[DFT-r2SCAN] Ti2Al3 (P4/m): average interband ε₂ between 800 and 2500 nm = 37
[DFT-r2SCAN] TbWC2 (Pnma): average interband ε₂ between 800 and 2500 nm = 26
[DFT-r2SCAN] MgNb4Ru5 (P4/mmm): average interband ε₂ between 800 and 2500 nm = 41
[DFT-r2SCAN] ScRh5Al4 (P4/mmm): average interband ε₂ between 800 and 2500 nm = 29
[DFT-r2SCAN] CaPdZnGe2 (I-4m2): average interband ε₂ between 800 and 2500 nm = 22
[DFT-r2SCAN] Ba2Ir5B4 (Fmmm): average interband ε₂ between 800 and 2500 nm = 19
[DFT-r2SCAN] Ca2Ru2BP2 (C2/m): average interband ε₂ between 800 and 2500 nm = 14
[DFT-r2SCAN] Y2AlSn (P2_1/m): average interband ε₂ between 800 and 2500 nm = 19
[DFT-r2SCAN] TiTaRhPt (I-4m2): average interband ε₂ between 800 and 2500 nm = 43
[DFT-r2SCAN] Ir5Ga6 (Immm): average interband ε₂ between 800 and 2500 nm = 25
[DFT-r2SCAN] PaCo5P2 (Immm): average interband ε₂ between 800 and 2500 nm = 35
[DFT-r2SCAN] HfCu2Zn (P6_3/mmc): average interband ε₂ between 800 and 2500 nm = 26
[DFT-r2SCAN] AgAl (P-6m2): average interband ε₂ between 800 and 2500 nm = 40
[DFT-r2SCAN] Zr3InS (Cmcm): average interband ε₂ between 800 and 2500 nm = 30
[DFT-r2SCAN] MgZrPt6 (P4/mmm): average interband ε₂ between 800 and 2500 nm = 29
[DFT-r2SCAN] Hf4AuIn (P4/mmm): average interband ε₂ between 800 and 2500 nm = 31